Computed values

| Compound | System | Method | Remark | Energy relative to the polar phase [meV per 4-atom cell] |
|---|---|---|---|---|
| SnS-type monolayer SnS | in a form with the cell's two metals shifted opposite ways, on the polar form's lattice | r2SCAN+rVV10 | not checked against measurements | 73.58 |
| monolayer SnSe in the SnS structure | at +4% strain along the zigzag axis with the other axis held, in a form with the cell's two metals shifted opposite ways, on the polar form's lattice | r2SCAN+rVV10 | not checked against measurements | 65.20 |
| monolayer GeSe in the SnS structure | at +2% biaxial strain, in a form with the polar displacement turned along the zigzag axis, on the polar form's lattice | r2SCAN | not checked against measurements | 777.71 |
| monolayer SnTe in the SnS structure | at -2% strain along the zigzag axis with the other axis held, in a form with no polar shift, on the polar form's lattice | r2SCAN | not checked against measurements | 31.93 |
| monolayer GeS in the SnS structure | at -2% biaxial strain, in a form with no polar shift, on the polar form's lattice | LDA | not checked against measurements | 47.59 |